Simulation summary

V2AlN [P63/mmc], neutral Al vacancy, 32-atom cell / r²SCAN+D3(BJ)-ATM / density of states within about 0.4 eV of the Fermi level: 0.652 states/eV per atom
Hf2IrPd [Cmcm] / GGA-PBEsol (remark: without LO-TO splitting) / highest zone-center phonon frequency: 181 cm⁻¹
CdMgSeTe [Cc, monoclinic] / PET-MAD-S 1.6 (machine-learned potential) (remark: without LO-TO splitting) / highest zone-center phonon frequency: 283 cm⁻¹
Al2Ga3N2Sb3 [Cm, monoclinic], (010) face, 5.7 Å thick layer / LDA / ionization potential: 5.1 eV
CScSnZr [P-6m2, hexagonal], point defect Zr_{Sc}^{×}, 32-atom supercell / LDA / density of states within about 0.4 eV of the Fermi level: 0.336 states/eV per atom
AuCuSnBi [P3m1], (11-20) surface, 4.4 Å film / PET-MAD-S 1.6 (machine-learned potential) / surface energy: 0.6 J/m²
rock-salt InP, point defect Ag_{In}, 3.7% Ag doping / r²SCAN / lattice constant a: 5.484 Å / mean distance from the doped site to its 6 nearest neighbours: 2.699 Å / change in volume per atom: -0.660 %
Sc5Se4Si, (100) film, approximately 9 Å thick, {310} in cubic notation, with tellurium replacing the outermost selenium / GGA-PBEsol / calculated band gap: 0.0 eV
Pb5SSe2Te2 [I4mm, tetragonal], (100) face, 9.3 Å thick layer / LDA / ionization potential: 4.8 eV
Al2Fe3Si [P-3m1, trigonal] / LDA / density of states within about 0.4 eV of the Fermi level: 0.974 states/eV per atom / spin polarisation near the Fermi level: -10.55 % / largest spin moment on one atom: 0.152 μB
Ir2MgTa [P4/mmm, tetragonal], point defect Vac_{Ta}^{×}, 32-atom supercell / OFR2 / density of states within about 0.4 eV of the Fermi level: 0.423 states/eV per atom
Ca3Co4Ga2 [C2/m, monoclinic], (001) face, 7.7 Å thick layer / r²SCAN / work function: 3.0 eV